[optB88-vdW//r²SCAN+rVV10] Si0.5Ge0.5(100)-(2×1), with one H on each dimer atom, reaction aniline → NHPh* + H* (by N-H scission, opening one of the surface's Si-Ge bonds), 1.22 nm² cell (remark: r2SCAN+rVV10 missed its lab check on barriers; one random arrangement of the alloy): activation barrier from the adsorbed state = 0.84 eV, ETS relative to the separated reactants = 0.33 eV
[rev-vdW-DF2//r²SCAN+rVV10] β-Si3N4(0001) with a mixed termination of 6.0 NH2 nm⁻² and 6.0 NH nm⁻², etch step (*N)2(*NH)SiF + H2O(g) → (*N)2SiF(OH)···*NH2 (H2O adding across the Si-N back bond (to *NH); biaxially strained by -4%), lateral cell size: 1.38 nm² (remark: r2SCAN+rVV10 missed its lab check on barriers): activation energy from the adsorbed state = 1.85 eV, TS energy relative to isolated reactants = 1.42 eV, ΔE‡_rev = 0.73 eV
[HSE06-D3(BJ)//r²SCAN+rVV10] Si(111), with one H on each top Si atom, reaction Si-H* + MgCp2 → Si-Mg(C5H5)* + CpH (ligand exchange on a hydrogen-ended surface), 1.15 nm² cell (remark: not checked against measurements): activation energy from the adsorbed state = 1.48 eV, TS energy relative to isolated reactants = 0.99 eV, reverse barrier from the adsorbed products = 1.02 eV, effective activation barrier E_eff (maximum height of any state above any preceding state, desorption included) = 1.48 eV
[rev-vdW-DF2//r²SCAN+rVV10] α-cristobalite SiO2(101) with 4.9 single silanols per nm², etch step (*O)3Si(OH) + HCl(g) → (*O)2SiCl(OH) + *OH (HCl breaking the Si-O back bond), 1.63 nm² cell (remark: r2SCAN+rVV10 missed its lab check on barriers): activation energy from the adsorbed state = 1.34 eV, transition state energy with respect to the separated reactants = 0.94 eV, backward reaction barrier = 0.01 eV, overall activation energy, taken as the largest climb from any state to a later one = 1.34 eV
[HSE06-D3(BJ)//r²SCAN+rVV10] AlN(0001), with NH2 on three in four of the top Al atoms and NH3 on the rest, reaction N-H* + Hf(NO3)4 → N-Hf(NO3)3* + HNO3, 1.00 nm² cell (remark: r2SCAN+rVV10 missed its lab check on barriers; a higher saddle may lie on the way; the adsorbed molecule has a nearly broken bond; the polar slab has an unscreened field): activation barrier from the adsorbed state = 2.10 eV
[RPBE//r²SCAN+rVV10] bare Mo(110), reaction C2H5O* + H2O → EtOH + OH* at a full inhibitor layer of ethanol (bound by EtOH → C2H5O* + ½ H2; 5.9 per nm²), 1.54 nm² cell (remark: r2SCAN+rVV10 missed its lab check on layers' densities and losses; a barrierless path may exist; includes a rearrangement of the surface; the reference surface relaxed to a lower form): activation barrier from the adsorbed state = 0.00 eV
[ωB97M-V//r²SCAN+rVV10] hydrogen-terminated Ge(111) surface, reaction GeH2(g) + H* → GeH3* (insertion in a surface bond) at a surface Ge atom, 1.25 nm² simulation cell (remark: not checked against measurements; a barrierless path may exist): activation energy from the adsorbed state = 0.14 eV, ETS relative to separated reactants = -0.47 eV, backward reaction barrier = 1.69 eV
[optB88-vdW//r²SCAN+rVV10] bare copper(111), reaction [C6H4S]H* + RuO4 → [C6H4S]ORuO2(OH)* at a full inhibitor layer of benzenethiol (bound by PhSH → C6H5S* + ½ H2; 5.4 per nm²), 1.48 nm² periodic slab model (remark: not checked against measurements; the adsorbed precursor is ionized, so this holds only at about one per cell): activation barrier from the adsorbed state = 0.94 eV
[r²SCAN+rVV10] amorphous Si:H at 10 at.% H concentration (cell composition H12Si108), reaction Si-Si + H2O → Si-OH + H-Si of one molecule with one Si-Si bond, at one 2.45 Å bond picked for a low transition state, with the attacked Si bonded to 1 H and 3 Si, and the leaving Si to 4 Si at angles of 109°, 119° and 122° to the bond (remark: barely checked against measurements; a learned potential made the glass; probably about 0.2 eV too low, to judge by coupled cluster on molecules): ETS − E(lowest state of the molecule beside the bond) = 1.11 eV
[r²SCAN+rVV10] amorphous Al2O3 film surface with an areal OH density of 7.2/nm², reaction Ta(NMe2)5 → Ta(NMe2)4* + NMe2* (Ta(NMe2)5 = pentakis(dimethylamido)tantalum), 1.11 nm² periodic slab model (remark: this method missed its lab check on barriers; a higher saddle may lie on the way; a lower path may exist; crowded by its periodic images; includes a rearrangement of the surface; one patch of a glass that a learned potential made; other bonds change too; the slab has a lower form): activation barrier from the adsorbed state = 2.92 eV
[optB88-vdW//r²SCAN+rVV10] amorphous HfO2 film surface with an areal OH density of 6.7/nm², reaction OH* + pyrrole → NC4H4* + H2O, 1.19 nm² periodic slab model (remark: r2SCAN+rVV10 missed its lab check on barriers; an approximate top, which may be no true saddle; one patch of a glass that a learned potential made): activation barrier from the adsorbed state = 0.59 eV, ETS relative to the separated reactants = -0.30 eV
[r²SCAN+rVV10] TiN(111), with a full layer of O in the places of the next N, and H on one O in three, reaction O-H* + MoCl5 → O-MoCl4* + HCl, 0.93 nm² cell (remark: this method missed its lab check on barriers; includes a rearrangement of the surface; the saddle may be that of another motion): activation barrier from the adsorbed state = 0.96 eV